Mo on Al's site in alpha-Al2O3 (space group R-3c) (net spin 0 μB at charge -3 and 1 μB at charge -4, in a metastable form at charge -3) was studied in DD-r2SCAN (remark: a lower electronic state was found; an unsure charge correction), where its total mass-weighted distortion ΔQ (-3/-4) equals 1.20 amu^½ Å and its peak atomic displacement for the -3/-4 charge-state pair equals 0.10 Å.
Iridium incorporated on the zirconium sublattice in m-ZrO2 (N↑ − N↓ equivalent to 2 μB at q = +1 and 1 μB at q = 0) was studied in DFT-HSE06 (remark: the spin is unsure), where its total mass-weighted distortion ΔQ (+1/0) equals 1.64 amu^½ Å and its peak atomic displacement for the +1/0 charge-state pair equals 0.11 Å.